gaseous SiFBrI2⁺, doublet, cation of: bromofluorodiiodosilane by ωB97X-D3(BJ) → I–Si–I angle 83 °